DFT results

TaN (#187), brittle cleavage along a (10-10) sheet of C solutes occupying N lattice sites, WC-type, C at 2.95 atoms/nm² (1 per 4 primitive cells of the plane), neutral cell, cleavage between planes 1.70 Å apart, N outermost on one fracture face and Ta on the other / RPBE on rescaled r2SCAN geometries (remark: not checked against measurements; may be of another magnetic state; the clean faces are a reconstruction, which may need heat to form) / change in relaxed work of separation per C atom (bulk-to-surface segregation energy, negative if embrittling): 0.30 eV / relative change in relaxed work of separation with respect to the pure crystal: 4.8 % / ideal work of separation to form two relaxed surfaces: 3.06 J/m2